Simulation summary

According to r²SCAN, Al2SiO5 in Pnnm has a maximum distance from Si to its first-shell neighbors of 1.644 angstrom. According to r²SCAN, GeSi7 in Cm (ε_biax = +1.6% in the (010) plane) has a volume of 21 A^3/atom. At the r²SCAN level, BeCu2SiTe4 in I-42m shows a conduction-band effective mass of 0.26 m0. According to GGA-PBEsol, Nb2WCo4Pt in Pmmm has a volume of 13 A^3/atom. According to r²SCAN, Cs2MnFeC6N6 in Fm-3m has a ν_VRH of 0.382, a longitudinal sound velocity vl (polycrystalline) of 4.898 km/s, a polycrystalline transverse sound velocity of 2.143 km/s and a θD from the mean sound velocity of 274.8 K. At the r²SCAN level, Zr3Pt2Si4 in C2/m shows a smallest first-neighbour distance of platinum of 2.336 angstrom and a maximum distance from Pt to its first-shell neighbors of 2.604 angstrom. At the LAK level, Ge6SnSe8 in R-3 (+2.4% shear strain between [1-100] and [0001]) shows a computed energy band gap of 0.6 eV. At the r2SCAN+rVV10 level, IrI3 (iridium(III) iodide) in P-31m shows a volume of 34 A^3/atom. At the rMS-RPBEl level, MgMnIrPt in F-43m (remark: not the ground state) shows a volume of 15 A^3/atom. According to AM05, Cd3PbS2Te2 in R3m (remark: doubtful: it includes the strain energy of another functional's geometry) has a ΔHf of -0.4 eV per atom. At the MACE-MPA-0 (machine-learned potential) level, HfNb2Mo in Immm shows a ΔHf of -0.1 eV per atom. At the r²SCAN level, Sr3Ca3As4P2 in P-62m shows a lattice parameter a of 7.986 angstrom, a lattice constant c of 6.079 angstrom, a crystallographic density Dx of 3.683 g/cm^3 and an average nearest-neighbor distance ⟨dNN⟩ of 2.739 angstrom. At the rVV10 level, CuSnO2 in C2/m (-4.5% biaxial strain in the (010) plane) shows a net magnetization of 0.0 Bohr magnetons per atom. At the rigid-ion Morse (force field) level, Sr3NiO4 in R-3c (remark: without LO-TO splitting) shows a maximum zone-center phonon frequency (no LO-TO splitting) of 657 cm-1. According to HSE06, Nb2CoAl3 in R-3m (remark: without LO-TO splitting) has a maximum zone-center phonon frequency (no LO-TO splitting) of 528 cm-1. At the PBEsol+D3(BJ) level, rocksalt zinc(II) oxide ([111] axis strained uniaxially by -1.5%) shows an elastic strain energy of 1.531 meV/atom and a longitudinal stress in uniaxial tension (+) or compression (−) of -3.296 GPa. At the TPSS level, La2MnZnAs2S2 in P-4m2 shows a max. atomic spin moment ms of 3.800 Bohr magnetons. According to GGA-PBEsol, Zr3Sc3Rh4In6 in Amm2 (at 8 GPa) has a volume of 18 A^3/atom. According to GGA-PBEsol, Lu3PbC in Pm-3m has a bulk modulus K of 91 GPa. According to rigid-ion Morse (force field), BaSrZr2O6 in P4/mmm has a volume of 15 A^3/atom. At the MS-PBEl level, Co2Pt in Cmcm ([100] axis strained uniaxially by -3.6%) shows a net magnetization of 1.3 Bohr magnetons per atom. At the DD-PBE0 level, YRhH6 in R-3m shows a computed energy band gap of 1.8 eV. At the SevenNet-0 (machine-learned potential) level, V3CoNi2Si3 in P3m1 shows a ΔHf of -0.2 eV per atom. According to MS0, Zr4TaC5 in I4/m has a density of states within about 0.2 eV of the Fermi energy of 0.183 states/eV per atom. According to r²SCAN, NiCuAsO in P4/nmm (on the lattice of PdCuAsO) has an average nearest-neighbor distance ⟨dNN⟩ of 2.153 angstrom and an average distance from the Ni site to its 8 nearest neighbors of 2.546 angstrom. At the r²SCAN level, RhAl7 in P-6m2 (at 10 GPa) shows a volume of 15 A^3/atom. At the rev-vdW-DF2 level, V2WN3 in P3 (+2% biaxial strain in the (0001) plane) shows a density of states within about 0.4 eV of the Fermi energy of 0.670 states/eV per atom. According to r²SCAN, Ba2IrNiO6 in Fm-3m (remark: doubtful: the cell isn't fully relaxed) has a ν_VRH of 0.266, a longitudinal sound velocity vl (polycrystalline) of 5.343 km/s, a polycrystalline transverse sound velocity of 3.015 km/s and a θD from the mean sound velocity of 424.7 K. At the M06-SX level, Au2GeSe3 in Cmc21 shows a computed energy band gap of 1.7 eV. At the LAK level, MoW3Te8 in Imm2 ((010) in-plane biaxial strain of +2%, no out-of-plane cell relaxation) (remark: doubtful) shows an orientationally averaged effective hole mass (harmonic average) of 1.127 m0. At the MS-B86bl level, Fe2PtPd3Ir2 in Pmmm (with the lattice vectors of Fe2PtPd3Ni2) shows a density of states within about 0.2 eV of the Fermi energy of 0.886 states/eV per atom, a spin polarization near the Fermi level of -0.11 % and a max. atomic spin moment ms of 3.251 Bohr magnetons. At the SevenNet-0 (machine-learned potential) level, Fe7Co3PdNi3 in P4mm (strained +3.6% in shear between [001] and [100]) shows an elastic strain energy of 3.173 meV/atom and a tangential stress of 2.445 GPa.